* amorphous gallium zinc oxide with an atomic Ga:Zn ratio of 1:5, O atom (bonded to 1 Ga and 2 Zn; 1.74 Å from the defect) at interstitial H (charge -1; as a hydroxyl; nearest metals Zn at 2.3 Å, Zn at 2.3 Å, Zn at 2.4 Å, Zn at 2.6 Å and Zn at 2.9 Å): DFT (r2SCAN) (remark: such values missed their lab check; a learned potential made the glass; it may ionize in a larger cell; metals trap two of the electrons, and in HSE06 such forms are almost never as stable as charge +1; includes a lasting rearrangement of the glass) ¹⁷O NMR quadrupolar coupling parameter C_Q 4.20 MHz, electric field gradient asymmetry parameter 0.25
* amorphous gallium zinc oxide with an atomic Ga:Zn ratio of 5:1, O atom (bonded to 3 Ga at 1.85 to 1.93 Å), sample 7, generated by quenching, no defect introduced: r2SCAN with semicore states (remark: such values missed their lab check; a learned potential made the glass) ¹⁷O NMR quadrupolar coupling parameter C_Q 5.01 MHz
* amorphous gallium zinc oxide with an atomic Ga:Zn ratio of 1:2, O atom (bonded to 2 Ga and 1 Zn at 1.84 to 1.98 Å), sample 7, generated by quenching, no defect introduced: r2SCAN with semicore states (remark: such values missed their lab check; a learned potential made the glass) ¹⁷O NMR quadrupolar coupling parameter C_Q 4.70 MHz
* amorphous In-Ga oxide (In:Ga = 2:1), O atom (bonded to 2 In and 2 Ga; to 1 In and 2 Ga without the defect; 2.85 Å from the defect) at an O vacancy (charge +2; the missing O was bonded to 4 In; nearest metals In at 2.1 Å, In at 2.2 Å, In at 2.4 Å, In at 2.7 Å and In at 3.2 Å): HSE06 on r2SCAN geometries (remark: such values missed their lab check; a learned potential made the glass; the sign means little, as η is near 1) ¹⁷O NMR quadrupolar coupling parameter C_Q -2.89 MHz
* amorphous In-Ga-Zn oxide (In:Ga:Zn = 2:3:1), O atom (bonded to 3 In and 1 Ga; 2.53 Å from the defect) at an O vacancy with one H 5.5 Å away (charge +1; as H on metal; the missing O was bonded to 1 In and 2 Ga; the metals nearest to the vacant site are Ga at 1.8 Å, Ga at 2.1 Å, In at 2.3 Å, Ga at 2.8 Å and Ga at 3.3 Å): HSE06 on r2SCAN geometries (remark: such values missed their lab check; a learned potential made the glass) ¹⁷O NMR quadrupolar coupling parameter C_Q 2.85 MHz
* amorphous In-Ga-Zn-O (In:Ga:Zn = 4:1:1), O atom (bonded to 3 In at 2.06 to 2.20 Å), sample 5, generated by quenching, no defect introduced: r2SCAN with semicore states (remark: such values missed their lab check; a learned potential made the glass) ¹⁷O NMR quadrupolar coupling parameter C_Q 5.00 MHz
* amorphous indium gallium oxide with an atomic In:Ga ratio of 1:2, O atom (bonded to 1 In and 3 Ga; 2.82 Å from the defect) at an O vacancy holding two H (charge +2; as one H on metal and a hydroxyl; the missing O was bonded to 2 In and 1 Ga; nearest metals Ga at 1.9 Å, In at 2.7 Å, Ga at 3.0 Å, Ga at 3.2 Å and In at 3.4 Å): LAK on r2SCAN geometries (remark: such values missed their lab check; a learned potential made the glass) ¹⁷O NMR quadrupolar coupling parameter C_Q -1.97 MHz
* amorphous In-Ga-Zn-O (In:Ga:Zn = 1:2:1), O atom (bonded to 1 In, 1 Ga and 1 Zn; 2.70 Å from the defect) at interstitial H (charge -1; as a hydroxyl; nearest metals Ga at 2.4 Å, Ga at 2.5 Å, In at 3.1 Å, Ga at 3.3 Å and Ga at 3.3 Å): LAK on r2SCAN geometries (remark: such values missed their lab check; a learned potential made the glass; metals trap two of the electrons, and in HSE06 such forms are almost never as stable as charge +1; includes a lasting rearrangement of the glass) ¹⁷O NMR quadrupolar coupling parameter C_Q 3.95 MHz
* amorphous indium zinc oxide with an atomic In:Zn ratio of 1:3, O atom (bonded to 1 In and 2 Zn; 2.94 Å from the defect) at an O vacancy with one H 3.9 Å away (charge -1; as H on metal; the missing O was bonded to 1 In and 3 Zn; the metals nearest to the vacant site are Zn at 1.5 Å, Zn at 1.7 Å, Zn at 1.8 Å, Zn at 2.6 Å and Zn at 2.9 Å): HSE06 on r2SCAN geometries (remark: such values missed their lab check; a learned potential made the glass; metals trap two of the electrons, and in HSE06 such forms are almost never as stable as charge +1) ¹⁷O NMR quadrupolar coupling parameter C_Q 5.33 MHz
* amorphous indium zinc oxide with an atomic In:Zn ratio of 1:2, O atom (bonded to 4 Zn; 3.51 Å from the defect) at an O vacancy holding one H (charge +1; as H on metal; the missing O was bonded to 3 Zn; nearest metals Zn at 1.7 Å, Zn at 1.8 Å, Zn at 2.7 Å, Zn at 2.9 Å and Zn at 3.2 Å): LAK on r2SCAN geometries (remark: such values missed their lab check; a learned potential made the glass) ¹⁷O NMR quadrupolar coupling parameter C_Q 2.08 MHz
* amorphous In-Ga-Zn-O (In:Ga:Zn = 2:1:3), O atom (bonded to 2 In and 2 Zn at 2.00 to 2.18 Å), sample 6, generated by quenching, no defect introduced: r2SCAN with semicore states (remark: such values missed their lab check; a learned potential made the glass) ¹⁷O NMR quadrupolar coupling parameter C_Q 1.75 MHz
* amorphous indium gallium oxide with an atomic In:Ga ratio of 1:5, O atom (bonded to 1 In and 2 Ga; 3.32 Å from the defect) at interstitial H (charge -1; as a hydroxyl; nearest metals Ga at 2.6 Å, Ga at 2.7 Å, Ga at 2.8 Å, Ga at 2.9 Å and Ga at 3.0 Å): DFT (r2SCAN) (remark: such values missed their lab check; a learned potential made the glass; metals trap two of the electrons, and in HSE06 such forms are almost never as stable as charge +1; includes a lasting rearrangement of the glass) ¹⁷O NMR quadrupolar coupling parameter C_Q 3.59 MHz, electric field gradient asymmetry parameter 0.61
* amorphous gallium zinc oxide with an atomic Ga:Zn ratio of 2:1, O atom (bonded to 2 Ga and 1 Zn; 2.87 Å from the defect) at an O vacancy holding one H (charge +1; as H on metal; the missing O was bonded to 2 Ga and 1 Zn; nearest metals Ga at 1.7 Å, Zn at 2.0 Å, Ga at 2.5 Å, Zn at 2.9 Å and Ga at 3.1 Å): HSE06 on r2SCAN geometries (remark: such values missed their lab check; a learned potential made the glass; includes a lasting rearrangement of the glass) ¹⁷O NMR quadrupolar coupling parameter C_Q 4.85 MHz
* InGaZnO4 (amorphous, quench rate = 3 K/ps), O atom (bonded to 3 In and 1 Ga at 2.03 to 2.21 Å), sample 6, generated by quenching, no defect introduced: r2SCAN with semicore states (remark: such values missed their lab check; a learned potential made the glass) ¹⁷O NMR quadrupolar coupling parameter C_Q 2.06 MHz
* amorphous In-Ga-Zn-O (In:Ga:Zn = 1:4:1), O atom (bonded to 1 In, 1 Ga and 1 Zn at 1.83 to 2.08 Å), sample 8, generated by quenching, no defect introduced: LAK on r2SCAN geometries (remark: such values missed their lab check; a learned potential made the glass) ¹⁷O NMR quadrupolar coupling parameter C_Q 5.17 MHz
* amorphous Ga2O3, O atom (bonded to 3 Ga; 3.27 Å from the defect) at interstitial H (charge -1; as a hydroxyl; nearest metals Ga at 2.5 Å, Ga at 2.5 Å, Ga at 2.7 Å, Ga at 3.2 Å and Ga at 3.2 Å): DFT (r2SCAN) (remark: such values missed their lab check; a learned potential made the glass; metals trap two of the electrons) ¹⁷O NMR quadrupolar coupling parameter C_Q 6.06 MHz, electric field gradient asymmetry parameter 0.12
* amorphous In-Ga-Zn-O (In:Ga:Zn = 3:1:1), O atom (bonded to 3 In and 1 Zn; 3.11 Å from the defect) at an O vacancy (charge +2; the missing O was bonded to 2 In and 1 Ga; nearest metals Ga at 1.8 Å, In at 2.0 Å, In at 2.5 Å, In at 3.4 Å and Zn at 3.5 Å): HSE06 on r2SCAN geometries (remark: such values missed their lab check; a learned potential made the glass; includes a lasting rearrangement of the glass) ¹⁷O NMR quadrupolar coupling parameter C_Q 2.20 MHz
* amorphous In-Ga-Zn-O (In:Ga:Zn = 3:2:1), O atom (bonded to 1 In, 1 Ga and 1 Zn; 2.66 Å from the defect) at an O vacancy with one H 2.4 Å away (charge -1; as H on metal; the missing O was bonded to 1 In, 1 Ga and 2 Zn; the metals nearest to the vacant site are In at 1.7 Å, In at 1.9 Å, Ga at 2.5 Å, In at 2.5 Å and In at 3.4 Å): HSE06 on r2SCAN geometries (remark: such values missed their lab check; a learned potential made the glass; it may ionize in a larger cell; metals trap two of the electrons, and in HSE06 such forms are almost never as stable as charge +1) ¹⁷O NMR quadrupolar coupling parameter C_Q -4.63 MHz
* amorphous In-Ga-Zn oxide (In:Ga:Zn = 1:1:4), O atom (bonded to 2 In and 2 Zn; 3.08 Å from the defect) at an O vacancy holding two H (charge +2; as one H on metal and a hydroxyl; the missing O was bonded to 1 In, 1 Ga and 2 Zn; nearest metals Ga at 1.9 Å, Zn at 2.0 Å, In at 2.6 Å, Ga at 3.3 Å and Zn at 3.5 Å): LAK on r2SCAN geometries (remark: such values missed their lab check; a learned potential made the glass; the structure isn't a minimum in HSE06; the sign means little, as η is near 1) ¹⁷O NMR quadrupolar coupling parameter C_Q -2.33 MHz
* amorphous In-Zn oxide (In:Zn = 1:1), O atom (bonded to 2 In and 2 Zn at 2.01 to 2.19 Å), defect-free, quenched sample 7: LAK on r2SCAN geometries (remark: such values missed their lab check; a learned potential made the glass) ¹⁷O NMR quadrupolar coupling parameter C_Q 1.53 MHz
* amorphous gallium zinc oxide with an atomic Ga:Zn ratio of 1:1, O atom (bonded to 1 Ga and 2 Zn at 1.78 to 1.96 Å), sample 4, generated by quenching, no defect introduced: r2SCAN with semicore states (remark: such values missed their lab check; a learned potential made the glass) ¹⁷O NMR quadrupolar coupling parameter C_Q 4.31 MHz
* amorphous In-Ga-Zn-O (In:Ga:Zn = 1:3:6), O atom (bonded to 2 In and 2 Zn; 3.72 Å from the defect) at an O vacancy (charge 0; the missing O was bonded to 3 In and 1 Zn; nearest metals In at 2.0 Å, Zn at 2.4 Å, In at 2.5 Å, In at 2.5 Å and In at 3.0 Å): HSE06 on r2SCAN geometries (remark: such values missed their lab check; a learned potential made the glass; it may ionize in a larger cell) ¹⁷O NMR quadrupolar coupling parameter C_Q -2.02 MHz
* amorphous indium gallium oxide with an atomic In:Ga ratio of 1:1, O atom (bonded to 1 In and 2 Ga; 2.62 Å from the defect) at interstitial H (charge +1; as a hydroxyl; nearest metals Ga at 2.4 Å, Ga at 2.5 Å, In at 2.6 Å, In at 2.6 Å and In at 2.7 Å): DFT (r2SCAN) (remark: such values missed their lab check; a learned potential made the glass) ¹⁷O NMR quadrupolar coupling parameter C_Q 6.10 MHz, electric field gradient asymmetry parameter 0.14
* amorphous In-Ga oxide (In:Ga = 3:1), O atom (bonded to 2 In and 2 Ga; 3.18 Å from the defect) at interstitial H (charge -1; as a hydroxyl; nearest metals Ga at 2.4 Å, In at 2.4 Å, In at 2.5 Å, In at 2.7 Å and In at 3.5 Å): LAK on r2SCAN geometries (remark: such values missed their lab check; a learned potential made the glass; metals trap two of the electrons, and in HSE06 such forms are almost never as stable as charge +1; includes a lasting rearrangement of the glass) ¹⁷O NMR quadrupolar coupling parameter C_Q 2.70 MHz
* amorphous In-Ga-Zn-O (In:Ga:Zn = 2:1:2), O atom (bonded to 2 In and 1 Zn at 1.90 to 2.04 Å), sample 6, generated by quenching, no defect introduced: LAK on r2SCAN geometries (remark: such values missed their lab check; a learned potential made the glass) ¹⁷O NMR quadrupolar coupling parameter C_Q 3.70 MHz
* amorphous indium zinc oxide with an atomic In:Zn ratio of 5:1, O atom (bonded to 3 In and 1 Zn; 3.09 Å from the defect) at an O vacancy holding one H (charge +1; as H on metal; the missing O was bonded to 2 In and 1 Zn; nearest metals Zn at 1.9 Å, In at 2.2 Å, In at 2.6 Å, Zn at 2.7 Å and In at 3.3 Å): HSE06 on r2SCAN geometries (remark: such values missed their lab check; a learned potential made the glass; includes a lasting rearrangement of the glass) ¹⁷O NMR quadrupolar coupling parameter C_Q 4.11 MHz
* amorphous In-Zn oxide (In:Zn = 1:5), O atom (bonded to 4 Zn; 3.14 Å from the defect) at an O vacancy holding two H (charge 0; as two H on metals; the missing O was bonded to 4 Zn; nearest metals Zn at 1.9 Å, Zn at 1.9 Å, Zn at 2.3 Å, Zn at 2.4 Å and Zn at 3.1 Å): LAK on r2SCAN geometries (remark: such values missed their lab check; a learned potential made the glass; the sign means little, as η is near 1) ¹⁷O NMR quadrupolar coupling parameter C_Q 2.61 MHz
* a-In2O3, O atom (bonded to 4 In; 3.51 Å from the defect) at interstitial H (charge +1; as a hydroxyl; nearest metals In at 2.6 Å, In at 2.7 Å, In at 2.7 Å, In at 2.9 Å and In at 2.9 Å): LAK on r2SCAN geometries (remark: such values missed their lab check; a learned potential made the glass) ¹⁷O NMR quadrupolar coupling parameter C_Q 2.82 MHz
* amorphous In-Zn oxide (In:Zn = 2:1), O atom (bonded to 1 In and 3 Zn; 3.53 Å from the defect) at an O vacancy (charge +2; the missing O was bonded to 2 In and 1 Zn; nearest metals In at 2.4 Å, Zn at 2.6 Å, In at 2.8 Å, In at 3.0 Å and In at 3.1 Å): HSE06 on r2SCAN geometries (remark: such values missed their lab check; a learned potential made the glass) ¹⁷O NMR quadrupolar coupling parameter C_Q -1.25 MHz